First-principles data

With DD-PBE0 on HSE06 geometries, we obtain for a substitutional Ta impurity at the Al site in aluminium nitride (charge 0, spin 1, about C3v symmetry, nucleus: N with 3 Al at 1.87 to 1.88 Å and 1 Ta at 2.21 Å, 2.21 Å from the atom with the most spin) an a$_{iso}$(¹⁴N) of -2.87 MHz, a ¹⁴N dipolar HFCC A$_{dip}$ (A∥ = A$_{iso}$ + 2A_dip) of -0.85 MHz, an e²Qq/h (¹⁴N) of 0.46 MHz and a Voronoi spin population of the atom of 0.083 electrons.